1. β-quartz silicon(IV) oxide, +1% biaxial (0001) strain at constant perpendicular cell length: DFT-PBEsol electron effective mass 0.52 electron masses; vs experiment: SiO2 (amorphous): electron mass = 0.5 m_e (film, tunnelling effective mass, thermally grown thin oxide, Fowler-Nordheim tunnelling)
2. clinopyroxene magnesium metagermanate in #15: DFT-PBEsol formation energy -2.22 eV per atom; vs experiment: MgGeO3 (phase not stated): formation enthalpy = -1208.3 kJ/mol (298 K)
3. PdPt3SiGe3 in #6, -0.5% (001) biaxial strain: PET-OMAD-S (machine-learned potential) energy relative to the unstrained cell 0.541 meV/atom, mean in-plane stress, positive in tension -1.123 GPa
4. ScInSiGeO7 in #1: PBE0 calculated smallest direct gap 5.889 eV